1. C2 Hf1 Si1 V2 in P3m1, no. 156: MACE-MPA-0 (machine-learned potential) (remark: without LO-TO splitting) top optical phonon 579 cm-1
2. Cd1 S3 Se1 Zn3 in Cm, no. 8, -0.8% biaxial strain in the (001) plane: r2SCAN static permittivity 9
3. Al1 As5 Ga7 P3 in Cm, no. 8, -1.6% biaxial strain in the (001) plane: PET-OMAD-S+D3(BJ) (machine-learned potential) volume 21 Å³/atom
4. elpasolite dipotassium sodium hexafluoroaluminate: PBEsol mean electron mass 0.53 m_e
5. Cl2 Cs1 In1 in Cmcm, no. 63, +1.5% shear strain between [100] and [001]: PBE mean distance to the nearest neighbour 3.171 Å, shortest distance from Cl to its first shell of neighbours 3.008 Å, longest distance from Cl to its first shell of neighbours 3.565 Å
6. Ag1 In1 Te2 in P-42<sub>1</sub>m, no. 113: r2SCAN lattice constant a 7.290 Å, lattice constant c 4.375 Å, density 6.827 g/cm³, mean distance to the nearest neighbour 2.882 Å, shortest distance from In to its first shell of neighbours 2.953 Å, longest distance from In to its first shell of neighbours 3.137 Å; vs expt.: Ag1 In1 Te2 (chalcopyrite, I-42d): density 6.12 g/cm³ (X-ray)
7. Y2Ga2AlN5 in R3m: SevenNet-0 (machine-learned potential) lowest optical phonon at the zone centre (negative if imaginary) -150.5 cm⁻¹
8. Ba1 Bi2 Ru2 in I4/mmm, no. 139: MACE-MPA-0 (machine-learned potential) (remark: without LO-TO splitting) top optical phonon 151 cm-1